Computed values

According to band alignment (HSE06, as a correction to r2SCAN+rVV10), the (011) surface of RbNaTeO3 (space group P21/c) (against: Si) has a HSE06 electron injection barrier from silicon at the most stable face of 3.70 eV, a HSE06 valence band offset E_v(Si) − E_v(material) for the most stable surface of 0.00 eV and a minimum band offset relative to silicon (HSE06) of 0.00 eV.
According to DFT-r2SCAN, Y3Al (space group Pm-3m) has a ΔH_f of -0.19 eV atom⁻¹.
At the r2SCAN+rVV10 level, LiNiIn₂ (space group Fm3̄m) shows a bulk elastic modulus of 89 GPa.
At the r2SCAN+rVV10 level, BaY₂PdO₅ (space group P4/mbm) shows a net magnetization of 0.00 Bohr magnetons per atom.